crystal  symmetry  theory  density of states at the Fermi energy [per eV per atom]
Sr2Pt3Zn4In  P-4m2  r2SCAN meta-GGA  0.39